DFT results

## Sb4Te3Se3 in Cm, biaxial ε_∥ = -1.5%, (001) plane
DFT (LDA) results
a-axis lattice constant: 19.13 Å
length of lattice vector b: 4.067 Å
cell parameter along the c axis: 7.210 Å
crystal density: 6.606 g/cm³
average nearest-neighbor distance: 2.869 Å
shortest bond length from Te to its first coordination sphere: 2.951 Å